Crystal; Symmetry; System; Theory; Remark; Result
NiCl2(10-14) surface; -; reaction Ni* + PMe3(g) → Ni(PMe3)* at a top Ni atom (originally bonded to 5 Cl), lateral cell area of 1.44 nm²; HSE06-D3(BJ)//r2SCAN+rVV10; not checked against measurements; reaction energy of the ligand's uptake -1.58 eV
NiF2 bulk phase; P42/mnm; etch reaction NiF2(s) + 2 Hacac(g) → Ni(acac)2(g) + 2 HF(g); r2SCAN+rVV10; another spin state is close in energy; overall reaction energy per atom removed 1.68 eV
clean RuAl(110); -; "C atom (bonded to O and Mo, and to 2 Ru and Al of the surface; one of 2 alike) of intact adsorbed Mo(CO)6, adsorption density 1.00 nm⁻²"; r2SCAN on r2SCAN+rVV10 geometries; at best metastable, as a reacted form is lower; "Bader charge of C (ground state) 0.25 e; Bader charge of C (with the core hole, counting its charge) -0.38 e; adsorbate's gain of Bader electrons with the core hole (which overstates the charge transfer) 1.04; range of the initial-state C 1s shifts over the like atoms (highest less lowest) 0.13 eV"
monoclinic hafnium oxide; P21/c; carbon on the oxygen site neighboring nitrogen on the oxygen site, charge +3, at a 3-fold site of O, C1 symmetry, local vibrational mode: the only one, mainly a stretch of N-C; PBEsol at r2SCAN's lattice; its lab check passed, but had no case like this; harmonic wavenumber 1996 cm-1
scandium-doped TiO2 anatase with interstitial lithium (1 Sc in place of Ti and 1 Li_int in 8 formula units); -; stress-free P1 structure, lowest-energy arrangement identified, parent anatase axes, a ≤ b; r2SCAN+rVV10; "not checked against measurements; functionals give different space groups; the cell is polar, so this may be a frozen ferroelectric's response; includes local shifts around the defects"; ionic polarization from formal charges 2.9 μC/cm²
OH-terminated α-Al2O3(0001) with 15.3 bridging OH nm⁻²; -; "band of the bend of OH bonded to two Al (the 2nd highest in wavenumber of 3 such; 2 modes per cell) at the reacting site after the step O-H* + MoF6 → O-MoF5* + HF, lateral cell size 1.4 nm²"; rev-vdW-DF2; "not checked against measurements; the product may have lower forms"; infrared intensity (per cell, field normal to the surface) 29 km/mol
the gas-phase dissociative ionization e⁻ + CHCl2Br → CHClBr + Cl⁺ + 2 e⁻; -; -; ωB97M-V//ωB97X-D3(BJ); -; thermochemical threshold energy at 0 K 16.17 eV
a-InGaZnO4 obtained at a quenching rate of 270 K ps⁻¹; -; "O atom (bonded to 1 In, 1 Ga and 1 Zn; to 2 In, 1 Ga and 1 Zn without the defect; 1.55 Å from the defect) at interstitial H (charge -1; as a hydroxyl; nearest metals Zn at 2.6 Å, In at 2.7 Å, In at 2.7 Å, In at 2.7 Å and In at 2.9 Å)"; r2SCAN meta-GGA; "not checked against measurements; a learned potential made the glass; it may ionize in a larger cell; metals trap two of the electrons, and in HSE06 such forms are almost never as stable as charge +1; without the cell's charged background, about 0.2 eV higher per unit of positive charge; with the core hole its sign may differ"; "initial-state O 1s binding-energy shift (relative to its element's mean in the defect-free film) -0.54 eV; initial-state O 1s binding-energy shift (relative to the same atom without the defect) -0.43 eV"
free-standing (110) slab of tetragonal (P42/nmc) ZrO2 with 6 cation layers; -; orientation given for a 3.6 × 3.6 × 5.2 Å bulk cell, each surface with 2 NH in place of 2 O per 26 Å²; r2SCAN+rVV10; "not checked against measurements; it may have no barrier to the lower form; only metastable"; "spacing between cation layers 1 and 2 (counted from the surface, mean of both faces) 2.430 Å; spacing between cation layers 2 and 3 (counted from the surface, mean of both faces) 2.575 Å; spacing between cation layers 3 and 4 (counted from the surface, mean of both faces) 2.548 Å"
In-Ga-Zn oxide (amorphous, 2:1:1 metal atomic ratio); -; "Zn atom (neighbours O at 1.89, 1.90 and 1.97 Å; nearest metal In at 2.97 Å; 1.92 Å from the defect) at an O vacancy (charge +1; the missing O was bonded to 3 In and 1 Zn; nearest metals Zn at 1.9 Å, In at 2.0 Å, In at 2.4 Å, In at 2.7 Å and Zn at 3.5 Å)"; r2SCAN meta-GGA; "not checked against measurements; a learned potential made the glass; the isotropic part lacks core polarization; this form is never the stable one in HSE06"; "isotropic ⁶⁷Zn hyperfine coupling 44.9 MHz; principal ⁶⁷Zn hyperfine value (smallest in size) 37.1 MHz; principal ⁶⁷Zn hyperfine value (middle in size) 39.2 MHz; principal ⁶⁷Zn hyperfine value (largest in size) 58.4 MHz"
Pca21-phase ZrO2 doped with 6.25% Y and 3.12% Ge (cation-site basis) and containing 1.56% compensating O vacancies (O-site basis); -; at zero stress, single quasirandom Zr29Y2GeO63 supercell without domain walls, tensor axes: 1 long axis, 3 along P (P = 0 in fluorite); DFT (PBEsol); not checked against measurements; "elastic constant C44 64 GPa; elastic constant C55 60 GPa; elastic constant C66 99 GPa"
β-Sn (211) twin boundary; -; -; RPBE; "the same calculation in r2SCAN missed its lab check; a lower structure may exist; may depend on the cell's size; sensitive to the k-points"; grain boundary energy 0.079 J/m²
SiO2/Si(110) stack (structure 2); -; "Si atom (bonded to 4 O at 1.53 to 1.69 Å; 1.5 Å from the defect's centre; 3.0 Å into the amorphous SiO2 from the interface) at an O dangling bond (backed by one Si) (charge -1; 3.6 Å into the amorphous SiO2 from the interface) in a stack"; PBEsol ΔSCF on HSE06 geometries; "atoms' shifts narrowly missed their lab check; one small model of the interface; the frozen core made Si's shifts 12% too large in test molecules"; "core-level Si 2p binding-energy shift (relative to the same atom without the defect) -2.33 eV; initial-state part of the Si 2p shift (relative to the same atom without the defect) -2.25 eV; final-state (screening) part of the Si 2p shift (relative to the same atom without the defect) -0.08 eV"
silanol-terminated SiO2 (α-cristobalite, (101) face) with 4.9 single ≡Si–OH sites per nm²; -; "C atom (in C6H19GaN3; bonded to 3 H and N; C-N 1.48 Å; one of 2 alike) of reacted Ga(NMe2)3 (turned into C6H19GaN3 (with H from the slab, on O)), adsorption density 0.61 nm⁻²"; r2SCAN+rVV10; other products may be lower; "bond length C-H 1.09 Å; height above the adsorbate-free surface's top heavy atom 1.3 Å"
tellurium-doped HfO2, orthorhombic, space group Pbcn (No. 60), 12.5% cation-site doping; -; fully relaxed, single Hf28Te4O64 SQS; DFT (PBEsol); not checked against measurements; theoretical band gap (counting any defect levels) 3.44 eV
gaseous C6H4 (SMILES c1ccccc#1); -; -; ωB97M-V//ωB97X-D3(BJ); not checked against measurements; adiabatic electron affinity 0.72 eV
AlMe2Cl adsorbed on bare Ge(100), with buckled dimers (p(2×2)); -; 0.78 intact molecules per nm²; RPBE-D3//r2SCAN+rVV10; "the same calculation in r2SCAN+rVV10 missed its lab check; counts from the monomer, though the vapour can be largely dimers; at best metastable, as a reacted form is lower in r2SCAN+rVV10"; adsorption energy (negative if bound) -1.19 eV
bare Ru(0001); -; "reaction [C6H5N]H* + HfCpCl3 → [C6H5N]Hf(C5H5)Cl2* + HCl (HfCpCl3 = trichloro(cyclopentadienyl)hafnium) at a full inhibitor layer of aniline (bound by aniline → C6H6N* + ½ H2; 1.9 per nm²), 1.57 nm² cell, gas at 10 Pa"; transition-state theory on rev-vdW-DF2//r2SCAN+rVV10; "not checked against measurements; a higher saddle may lie on the way; from a constrained structure, not a true saddle; the true top may be higher; with estimated vibrations"; log10 of the rate constant of the reaction from the adsorbed state in s⁻¹ (250 °C) -3.4
wurtzite CdSe; P63mc; Na on Cd's site, with the pure elements as reservoirs; HSE06 hybrid DFT; not checked against measurements; "formation energy with Fermi level in mid gap 0.40 eV; most stable charge with Fermi level in mid gap -1 e; formation energy with Fermi level at valence band top (charge -1) 1.20 eV"
Al (aluminum); Fm-3m; F-H complex (off-center substitutional F at the Al site, interstitial H), 108-atom host supercell, solutes separated by 2.56 Å, no host atom adjacent to both, 3 aluminum atoms around F and 3 around H; PBEsol on rescaled r2SCAN geometries; "not checked against measurements; takes r2SCAN's k-mesh correction, which is too large for this functional; may include binding to the vacancy beside F; the interaction reaches far, so further shells and periodic images may matter"; binding energy (positive if they attract) 0.371 eV
Cu (111), bare; -; "reaction HfCl4 → HfCl3* + Cl* at a full inhibitor layer of pyridine (bound by pyridine → C5H4N* + ½ H2; 4.7 per nm²), less one molecule per cell,, 1.48 nm² periodic slab, gas held at 10 Pa"; transition-state theory on optB88-vdW//r2SCAN+rVV10; "not checked against measurements; from a constrained structure, not a true saddle; the inhibitors move aside, over an unknown barrier; the product can fall back, so it assumes a further step that takes 1 s; the top may be a constrained point on the way into the layer; with estimated vibrations"; "log10 of the net rate per site in s⁻¹, ignoring competing reactions (150 °C) -6.3; log10 of the net rate per site in s⁻¹, ignoring competing reactions (250 °C) -7.4; log10 of the net rate per site in s⁻¹, ignoring competing reactions (350 °C) -8.2"
the reaction Al(hfac)(CH3)2* → Al(CH3)2* + hfac* on Al-terminated θ-CuAl2(001); -; hfac: hexafluoroacetylacetonate; r2SCAN+rVV10//rev-vdW-DF2; "this method puts whole depositions too far uphill; the surface itself rearranges"; reaction energy (each species adsorbed separately) 0.34 eV
regular Hf–O bond near the interface between amorphous InGaZn4O7 and amorphous HfO2 on top of it; -; 0.9 Å into the amorphous HfO2 from interface 1, total charge 0, reaction: Hf-O + H2 → Hf-H + H-O; r2SCAN + transition-state theory with a kT/h prefactor; "one path at one site in one model; not checked against measurements"; "log10 of the zero-point-corrected reverse rate per second (at 125 °C) 3.9; log10 of the zero-point-corrected reverse rate per second (at 400 °C) 7.8"
aqueous oxidation of the Si-Si bond of Si(SiH3)2(OH)-SiH3 (a cluster model of silicon) by H2O2 with F⁻; -; multi-step oxidation pathway, 3 extra explicit waters, 1 mol L⁻¹ pre-associated etchant; ωB97M-V/SMD//B3LYP-D4; "this method missed its lab check; the change with temperature is unreliable"; "Gibbs energy barrier at 80 °C (largest rise from the reactants or any minimum reached first) 88.0 kJ/mol; log10 of the Eyring rate per bond in s⁻¹ (80 °C, 1 mol/L of preassociated etchant) -0.1"
In-Ga-Zn oxide (amorphous, 1:1:4 metal atomic ratio); -; "Ga atom (bonded to 5 O; 3.54 Å from the defect) at interstitial H (charge -1; as H on metal; nearest metals Ga at 1.6 Å, In at 2.2 Å, Zn at 2.5 Å, In at 3.4 Å and Ga at 3.5 Å)"; LAK on r2SCAN geometries; "such values missed their lab check; a learned potential made the glass; usually not the lowest form at this charge; includes a lasting rearrangement of the glass"; quadrupole coupling C_Q of ⁷¹Ga 15.3 MHz
4H-SiC (11-20) surface with the remaining sites H-covered; -; "reaction BH3(g) → BH2* + H* (dissociative adsorption; BH2 goes to the C atom and H to the Si atom) at two bonded surface atoms (bare Si and bare C), 1.07 nm² slab cell"; HSE06-D3(BJ)//r2SCAN+rVV10; not checked against measurements; reaction energy (from the separated reactants to the product) -3.30 eV
InP (indium phosphide); -; interstitial arsenic; r2SCAN+rVV10; "the spin is unsure; a lower state may be missing; the guest may have taken a host atom's site"; "unpaired electrons (charge +2) 1; unpaired electrons (charge +1) 0.0; unpaired electrons (charge 0) 1; local moment on the As atom (charge +2, in its PAW sphere) 0.04 μB; local moment on the As atom (charge 0, in its PAW sphere) 0.01 μB"
otherwise H-passivated Si(110) surface; -; reaction H2O(g) → OH* + H* (dissociative adsorption) at two bonded surface atoms (bare Si and bare Si), 1.25 nm² slab cell; r2SCAN+rVV10; this method missed its lab check on barriers; "activation barrier (from the adsorbed state) 0.52 eV; transition-state energy (relative to the separated reactants) -0.44 eV; reverse barrier 2.47 eV"
regular Si-O bond near the interface of HfO2/SiO2 on Si(001); -; 1.7 Å into the amorphous SiO2 from interface 1, the upper (001) face of Si against SiO2, total charge 0, reaction: among the atoms of Si-O + H2O, a step that breaks Hf-O and O-H and forms O-H and Si-O; HISS + transition-state theory with a kT/h prefactor; "one path at one site in one model; a more direct path may be much lower; an end point may not be fully relaxed; not checked against measurements"; "log10 of the zero-point-corrected forward rate per second (at 125 °C) -26.6; log10 of the zero-point-corrected forward rate per second (at 400 °C) -10.2; log10 of the zero-point-corrected reverse rate per second (at 125 °C) 5.2; log10 of the zero-point-corrected reverse rate per second (at 400 °C) 8.6"
non-crystalline In-Zn oxide of metal composition In:Zn = 1:2; -; "O atom (bonded to 2 In and 2 Zn; 2.74 Å from the defect) at an O vacancy holding one H (charge +1; as H on metal; the missing O was bonded to 3 In and 1 Zn; nearest metals Zn at 2.1 Å, In at 2.1 Å, In at 2.6 Å, In at 3.1 Å and In at 3.2 Å)"; r2SCAN meta-GGA; "not checked against measurements; a learned potential made the glass; without the cell's charged background, about 0.2 eV higher per unit of positive charge; with the core hole its sign may differ"; "initial-state O 1s binding-energy shift (relative to its element's mean in the defect-free film) 0.19 eV; initial-state O 1s binding-energy shift (relative to the same atom without the defect) 0.07 eV"
gaseous Zr(SiMe3)Cl3; -; name: trichloro(trimethylsilyl)zirconium; ωB97M-V without VV10//ωB97X-D3(BJ); not checked against measurements; mean static electronic polarizability 22.9 Å³
formation of Ta(HF)N* from Ta(NH)F* on the N-terminated (10-11) facet of ε-phase TaN; -; -; rev-vdW-DF2; this method puts whole depositions too far uphill; reaction energy (each species adsorbed separately) 3.10 eV